Simulation summary

MACE-MPA-0 (machine-learned potential) gives Si$_{5}$C$_{4}$Ge in I-4m2 (under uniaxial strain of +0.5% in the [001] direction) an E(ε) − E(0) of 0.175 meV per atom and an axial stress under uniaxial loading (tensile positive) of 0.925 GPa. Vashishta (force field) gives SiO2 in Ama2 (+2% biaxial strain in the (100) plane) an E(ε) − E(0) of 2.175 meV per atom and a mean biaxial stress (tension positive) of 1.161 GPa. MACE-MPA-0 (machine-learned potential) gives SrPbZrTiO$_{6}$ in P4mm (under uniaxial strain of +3% in the [001] direction) an E(ε) − E(0) of 1.948 meV per atom and an axial stress under uniaxial loading (tensile positive) of 1.314 GPa. GGA-PBEsol gives RuCo$_{2}$NiSi$_{8}$ in Pmmm (ε$_{biax}$ = +1.5% in the (001) plane, all other strains zero) (remark: doubtful) an E(ε) − E(0) of 7.202 meV per atom. GGA-PBEsol predicts that MnCoSn$_{2}$ in Fm-3m (biaxially strained by -2.4% in the (111) plane) (remark: not the ground state; doubtful) has an E(ε) − E(0) of -8.610 meV per atom. GFN1-xTB (tight binding) gives AlB$_{7}$N$_{8}$ in Cm (ε$_{biax}$ = +3% in the (001) plane, all other strains zero) an E(ε) − E(0) of 28.62 meV per atom and a mean biaxial stress (tension positive) of 21.94 GPa. GGA-PBE predicts that InGaO$_{3}$ in R32 (ε$_{biax}$ = -2.25% in the (10-10) plane, all other strains zero) has an E(ε) − E(0) of 15.32 meV per atom and a mean biaxial stress (tension positive) of -9.397 GPa. rev-vdW-DF2 gives SnBi$_{2}$Te$_{4}$ in I-4m2 (under uniaxial strain of +1% in the [001] direction) an E(ε) − E(0) of 0.967 meV per atom and an axial stress under uniaxial loading (tensile positive) of 0.806 GPa. GGA-PBE predicts that GaVC2 in P3m1, no. 156 ((0001)-plane biaxial strain: +1%) has an E(ε) − E(0) of 1.631 meV per atom and a mean biaxial stress (tension positive) of 2.673 GPa. GFN1-xTB (tight binding) gives InGa$_{2}$N$_{3}$ in P3m1 (ε$_{biax}$ = +3% in the (0001) plane, all other strains zero) an E(ε) − E(0) of 15.35 meV per atom and a mean biaxial stress (tension positive) of 5.423 GPa. GGA-PBEsol gives willemite-II Si$_{3}$N$_{4}$ (ε$_{biax}$ = -4.5% in the (110) plane, all other strains zero) an E(ε) − E(0) of 84.72 meV per atom and a mean biaxial stress (tension positive) of -33.88 GPa. PET-OMat-S (machine-learned potential) predicts that In$_{2}$YAl$_{3}$N$_{6}$ in Cm (biaxially strained by -0.5% in the (001) plane) has an E(ε) − E(0) of 0.533 meV per atom and a mean biaxial stress (tension positive) of -1.274 GPa. rigid-ion Morse (force field) gives Mg$_{5}$ZnO$_{6}$ in C2/m (biaxially strained by +2% in the (001) plane) an E(ε) − E(0) of 7.470 meV per atom and a mean biaxial stress (tension positive) of 6.068 GPa. TPSS predicts that SiSn in P6$_{3}$mc (biaxially strained by +1% in the (0001) plane) has an E(ε) − E(0) of 2.371 meV per atom and a mean biaxial stress (tension positive) of 1.307 GPa. rev-vdW-DF2 gives MoSeTe in P3m1 (+3% shear deformation between [11-20] and [0001]) an E(ε) − E(0) of 1.140 meV per atom and a shear stress τ of 0.491 GPa. PET-OMAD-S+D3(BJ) (machine-learned potential) gives AgBiI$_{4}$ in Imma (+4.5% shear deformation between [100] and [001]) an E(ε) − E(0) of 2.002 meV per atom and a shear stress τ of 0.427 GPa. LDA gives Mg$_{7}$La in P4/mmm (biaxially strained by +2% in the (001) plane) (remark: doubtful: it includes the strain energy of another functional's geometry) an E(ε) − E(0) of 6.945 meV per atom. MEAM (force field) gives CoNi$_{2}$Al$_{3}$ in P4/mmm (+6.75% shear deformation between [100] and [001]) an E(ε) − E(0) of 20.65 meV per atom and a shear stress τ of 8.293 GPa. PET-OMat-S (machine-learned potential) gives a 2D form of InScSTe$_{2}$ (in-plane ε$_{xx}$ = ε$_{yy}$ = +1%) an E(ε) − E(0) of 1.453 meV per atom and an average in-plane stress σ$_{2D}$ (+ tensile, − compressive) of 0.801 N/m. GFN1-xTB (tight binding) gives In$_{3}$GaN$_{4}$ in P-43m (biaxially strained by -0.75% in the (001) plane) an E(ε) − E(0) of 0.601 meV per atom and a mean biaxial stress (tension positive) of -0.825 GPa. PET-OMAD-S (machine-learned potential) predicts that ZrTiSi$_{2}$ in Pmn2$_{1}$ (ε$_{biax}$ = -4.5% in the (001) plane, all other strains zero) has an E(ε) − E(0) of 77.52 meV per atom and a mean biaxial stress (tension positive) of -19.39 GPa. rigid-ion Morse (force field) predicts that SnSiO$_{4}$ in P2 (biaxially strained by -1% in the (001) plane) has an E(ε) − E(0) of 0.342 meV per atom and a mean biaxial stress (tension positive) of -0.353 GPa. GFN1-xTB (tight binding) predicts that Cu in Fm-3m (-0.8% biaxial strain in the (001) plane) has an E(ε) − E(0) of 0.228 meV per atom and a mean biaxial stress (tension positive) of -0.350 GPa. Stillinger-Weber (force field) gives Hg$_{5}$SSe$_{4}$ in R3m (under uniaxial strain of +2% in the [0001] direction, other dimensions fixed) an E(ε) − E(0) of 2.916 meV per atom and an axial stress under uniaxial loading (tensile positive) of 1.685 GPa. GGA-PBE gives W$_{2}$MoSi$_{6}$ in C222 (biaxially strained by +3% in the (001) plane) an E(ε) − E(0) of 27.55 meV per atom and a mean biaxial stress (tension positive) of 10.28 GPa. MEAM (force field) gives MnFe$_{2}$Co in Cmmm (biaxially strained by +1.5% in the (100) plane) an E(ε) − E(0) of 2.580 meV per atom and a mean biaxial stress (tension positive) of 2.393 GPa. GGA-PBEsol gives Cs$_{6}$AuCuO$_{2}$ in P-6m2 (biaxially strained by +1% in the (0001) plane) an E(ε) − E(0) of 0.364 meV per atom. PBE+D3 predicts that BiSb in P2$_{1}$/m (under uniaxial strain of -2% in the [001] direction) (remark: doubtful) has an E(ε) − E(0) of 3.599 meV per atom. PBE+D3(BJ) gives MoSSe in P-6m2 (ε$_{biax}$ = +2% in the (0001) plane, all other strains zero) an E(ε) − E(0) of 10.81 meV per atom and a mean biaxial stress (tension positive) of 4.716 GPa. GFN1-xTB (tight binding) gives InGaAlAs$_{3}$ in Cm (under uniaxial strain of +0.5% in the [001] direction) an E(ε) − E(0) of 0.076 meV per atom and an axial stress under uniaxial loading (tensile positive) of 0.204 GPa. rigid-ion Morse (force field) predicts that kappa-Al$_{2}$O$_{3}$ (+1.5% shear deformation between [001] and [010]) has an E(ε) − E(0) of 0.654 meV per atom and a shear stress τ of 1.602 GPa. PET-OMat-S (machine-learned potential) gives Hf$_{2}$S in P6$_{3}$/mmc (biaxially strained by +1% in the (11-20) plane) an E(ε) − E(0) of 2.911 meV per atom and a mean biaxial stress (tension positive) of 2.362 GPa.